According to rev-vdW-DF2//r²SCAN+rVV10, the reaction PhPO3H2 → PC6H6O3* + H* (PhPO3H2 = phenylphosphonic acid) on amorphous Al2O3 surface bearing 7.2 OH groups per nm² (1.11 nm² supercell) (remark: not checked against measurements; one patch of a glass that a learned potential made; the slab has a lower form) has a reaction energy (from the separated reactants to the adsorbed products) of -2.38 eV.

According to PBE0-D3(BJ)//ωB97X-D3(BJ), the WCl3(NH2) + Cl channel of gas-phase WCl4(NH2) dissociation (remark: not checked against measurements) has a bond dissociation energy at 0 K of 3.38 eV.

At the HSE06 on r²SCAN geometries level, an O atom (neighbours Ga at 1.88 Å (which has 4 O), Zn at 1.96 Å (4 O), In at 2.11 Å (5 O), In at 2.19 Å (5 O); 3.05 Å from the defect) at an O vacancy holding one H (charge +1; as H on metal; the missing O was bonded to 1 In, 1 Ga and 1 Zn; nearest metals Zn at 1.9 Å, Ga at 2.0 Å, In at 2.2 Å, Ga at 2.6 Å and Ga at 2.9 Å) in InGaZnO4 with an amorphous structure (remark: such values missed their lab check; a learned potential made the glass) shows a quadrupole coupling C_Q of ¹⁷O of -2.15 MHz and a field-gradient asymmetry η of 0.25.

According to r²SCAN+rVV10//rev-vdW-DF2, the loss of one H atom from adsorbed NH2N to the Hf/N-terminated HfN(100) surface, leaving NHN* and H* (remark: the same calculation in rev-vdW-DF2 missed its lab check; the program warned about an electronic state) has an activation barrier from the adsorbed reactant of 0.82 eV.

At the ωB97M-V//ωB97X-D3(BJ) level, the reactant complex of the gas-phase oxidative addition Ir(C2H4)Cp + HI → IrH(C2H4)CpI (S = 0) (remark: not checked against measurements) shows an enthalpy at 298 K relative to the separated reactants of -78.8 kJ/mol.

According to r²SCAN-D4//ωB97X-D3(BJ), the gas-phase dissociation Ga(CH2tBu)Cl2 → Ga(CH2tBu)Cl + Cl (remark: not checked against measurements) has a bond dissociation energy at 0 K of 4.31 eV.

According to rev-vdW-DF2, Ti(NH2)(HI)I2(ads) on TiN(100) with N/Ti termination (remark: a bond is so stretched that an adsorbate may be little more than its pieces; some starts fell apart, so it may be short-lived) has a Ti-N bond length within the adsorbate of 2.03 Å and a N-H bond length within the adsorbate of 1.02 Å.

At the rev-vdW-DF2 level, the transfer of 2 NbOCl3 units from the solid to the gas phase as Nb2Cl6O2 (chain compound of P-421m symmetry, 4 formula units per primitive unit cell) (remark: this method missed its lab check on differences between like compounds; this functional's sublimation energies depend on the pseudopotentials) shows a static sublimation energy (no vibrations) of 187.0 kJ/mol and a sublimation enthalpy at 298 K of 183.2 kJ/mol.

According to DFT-PBEsol, Hf0.5Zr0.5O2:(Al,Ta) in the polar Pca2₁ phase, on 3.12% and 3.12% of cation sites respectively (stress-free, one Hf15Zr15AlTaO64 SQS, monodomain, 1 = long axis, 3 = polarization direction with fluorite as the nonpolar reference) (remark: not checked against measurements) has a piezoelectric constant d33 of -2.2 pm/V, a piezoelectric constant d31 of -3.8 pm/V, a piezoelectric constant d32 of -2.3 pm/V, a piezoelectric constant d15 of -3.8 pm/V, a piezoelectric constant d24 of 9.1 pm/V and a piezoelectric constant d33,f of a clamped film (along c) of -4.05 pm/V.

At the PBE0-D3(BJ)//ωB97X-D3(BJ) level, the gas-phase dissociative ionization e⁻ + SnPhCl3 → SnCl3 + Ph⁺ + 2 e⁻ (remark: not checked against measurements) shows a thermochemical threshold energy at 0 K of 11.40 eV.

At the PBEsol on HSE06 geometries level, a substitutional F impurity at the O site complexed with a substitutional N impurity at the O site (F_{O}–N_{O}) in monoclinic hafnium oxide (charge +1, spin 1/2, on the O site with 3 Hf at a mean 2.08 Å and the O site with 3 Hf at a mean 2.08 Å, about C1 symmetry, nucleus: O with 3 Hf at 2.03 to 2.15 Å, 2.72 Å from the atom with the most spin) (remark: this charge is never the stable one) shows an isotropic ¹⁷O hyperfine coupling a of -13.3 MHz, an axial ¹⁷O hyperfine coupling b (A∥ = a + 2b) of -9.73 MHz, a quadrupole coupling eQVzz/h of ¹⁷O of 0.93 MHz and a net spin on the atom (in its Voronoi cell) of 0.062 electrons.

At the PBEsol on rescaled r²SCAN geometries level, a free-standing [110] nanowire (d = 0.49 nm) of tetragonal copper dialuminide [I4/mcm] (11 atoms/cell, cell formula Al7Cu4) (remark: not checked against measurements; partly reconstructed from the ideal cut) shows an excess energy over the bulk crystal (0 K, surplus atoms referred to Cu metal) of 1.236 eV/atom and an excess energy per nominal surface area (0 K, surplus atoms referred to Cu metal) of 1.67 J/m².

According to HSE06-D3(BJ) on r²SCAN+rVV10 geometries, the midpoint configuration between AbC AcB and AbC BaC in antiparallel-stacked bilayer HfSe2 (P = 4 GPa along the layer normal, ABC notation starting at the bottom, uppercase for anion sites) (remark: not checked against measurements; sensitive to the layer spacing, which this method didn't relax) has an energy (enthalpy) relative to AbC AcB stacking of 46.04 meV per unit cell.

According to DFT-PBEsol, aluminum-doped Hf0.5Zr0.5O2, antipolar orthorhombic phase (Pbca), 18.8% of cation sites doped, 4.69% of oxygen sites vacant as compensation (unstressed, disorder represented by a single Hf13Zr13Al6O61 quasirandom cell) (remark: not checked against measurements) has a shortest edge of the pseudocubic cell of 4.992 Å, a middle edge of the pseudocubic cell of 5.011 Å and a longest edge of the pseudocubic cell of 5.140 Å.

According to B2GP-PLYP-D3(BJ)//ωB97X-D3(BJ), the gas-phase ion-pair formation e⁻ + IrCp(SMe2) → IrCp⁻ + Me2S⁺ + e⁻ (remark: not checked against measurements; a ground state's spin is unsure) has a thermochemical threshold energy at 0 K of 9.84 eV.

According to scalar-relativistic ωB97M-V, an isolated pair of neutral Ta and Bi atoms (lowest electronic state found, relative to the separate atoms) (remark: not checked against measurements; lacks spin-orbit coupling, which matters here) has an interaction energy (2 Å apart) of 3.449 eV, an interaction energy (2.2 Å apart) of -0.309 eV and an interaction energy (2.4 Å apart) of -1.584 eV.

At the LC-ωPBE-D3(BJ)/SMD//B3LYP-D4 level, hydrolytic cleavage of the germanium–oxygen bond of the GeO2 model compound Ge(OH)3-OGe(OH)3 facilitated by aqueous NH3 (3 extra explicit H2O, [etchant] = 1 M, associative pathway) (remark: this method missed its lab check; the change with temperature is unreliable) shows a log10 of the Eyring rate per bond in s⁻¹ (80 °C, 1 mol/L of etchant) of 5.5.

According to transition-state theory on rev-vdW-DF2//r²SCAN+rVV10, HfI4 adsorbed on a full inhibitor layer of butanethiol (bound by BuSH → C4H9* + S* + ½ H2; 2.7 per nm²), less one molecule per cell, on bare W(110) (1.48 nm² cell) (remark: not checked against measurements; with estimated vibrations) has a Arrhenius activation energy of molecular desorption (250 °C) of 3.23 eV, a log10 of the rate constant of molecular desorption in s⁻¹ (150 °C) of -19.7, a log10 of the rate constant of molecular desorption in s⁻¹ (250 °C) of -12.3 and a log10 of the rate constant of molecular desorption in s⁻¹ (350 °C) of -7.3.

At the ωB97M(2)//PBE0-D3(BJ) level, the gas-phase reaction SiMe4 + H2O → SiMe3(OH) + CH4 shows a reaction enthalpy at 298 K of -102.9 kJ/mol.

At the rev-vdW-DF2 level, the band of the twist of SiH2 bonded to C and Ge (mixed with the rock of CH3 bonded to Si; one mode per cell) at the reacting site after the step SiH3CH3(g) → SiH2CH3* + H* (at neighbouring atoms of two dimers in one row (bare Si and bare Ge)) on adsorbate-free Si(001)-(2x1) (cell area 2.4 nm²) (remark: the product may have lower forms) shows a harmonic wavenumber of 582 cm-1.

At the r²SCAN+rVV10 level, initially bare MgO(100), after adsorbing 5.7 HBr per nm² (1.41 nm² cell) (remark: a rebuilt layer, which a real surface needn't reach; from a provisional projection) shows a mean H-O ICOHP (added H bonded to 1 O) of -9.06 eV and a mean H-O bond order ICOBI (added H bonded to 1 O) of 0.71.

At the PW6B95-D3(BJ)//ωB97X-D3(BJ) level, the product complex of the gas-phase oxygen transfer MoCl4 + N2O → MoOCl4 + N2 (triplet) (remark: not checked against measurements) shows an enthalpy at 298 K relative to the separated reactants of -151.3 kJ/mol.

At the DFT-r2SCAN level, an O atom (bonded to 1 In and 3 Zn; 3.89 Å from the defect) at interstitial H (charge +1; as a hydroxyl; nearest metals Zn at 2.3 Å, In at 2.4 Å, In at 2.5 Å, Zn at 2.6 Å and In at 3.0 Å) in In-Ga-Zn oxide (amorphous, 5:1:6 metal atomic ratio) (remark: such values missed their lab check; a learned potential made the glass) shows a quadrupole coupling C_Q of ¹⁷O of 2.11 MHz and a field-gradient asymmetry η of 0.38.

According to harmonic transition-state theory on RPBE//rev-vdW-DF2, loss of one F atom from adsorbed SiF2I2 to the surface, forming SiFI2* and F*, on Si-terminated WSi2(112) in the tetragonal phase (remark: a lower path, on which other bonds change too, may exist) has a log10 of the reaction probability per collision from the gas (300 °C) of -16.2.